Compound & Space group & Method & Unit-cell parameter a [Å] & Unit-cell parameter b [Å] & c lattice constant [Å] & Volumetric mass density [g/cm^3] & Average nearest-neighbor distance [Å] & Angle β between the conventional lattice vectors a and c [°] \\
\hline
Ag5CuSn2 & Pm & GGA-PBE & 5.150 & 4.809 & 6.029 & 9.345 & 2.910 & 90.26 \\